Computed values

[rVV10] Mo2ReS8Zr in Pmm2, No. 25, In(Mo) center (site 2 of 2), 1 in 4: substitutional energy = 3.0 eV